vanadium disulfide, 2D sheet, +1% biaxial strain in its plane
functional: r²SCAN
lowest optical phonon frequency at Γ (imaginary shown as negative): 201.4 cm-1

Ga7AlN8 (P3m1), -2% biaxial strain in the (0001) plane
functional: PBEsol
mean atomic volume: 10.9 A^3/atom

GeSe2 (P-3m1)
functional: optB88-vdW
density of electronic states g(E) within roughly 0.2 eV on either side of the Fermi level: 0.310 states/eV per atom
mean magnitude of the group velocity on the Fermi surface: 2.991 10⁵ m/s

Hg$_2$FI (I4mm, #107)
functional: PBEsol
effective mass of electrons: 0.69 m_e

ordered ScTa$_{0.5}$Nb$_{0.5}$O$_4$ (P2, #3)
functional: LDA
theoretical direct band gap: 3.658 eV

Ca$_2$HgH$_6$ (I4/mmm, #139)
functional: AM05
remark: doubtful: it includes the strain energy of another functional's geometry
ΔH$_f$: -0.17 eV per atom

SnTiO4 (I41/amd)
functional: AM05
theoretical direct band gap: 2.752 eV

ZnSe (P3m1)
functional: PBE+D3
theoretical band gap: 1.30 eV
expt.: ZnSe (F-43m): band gap 2.58 eV (298 K)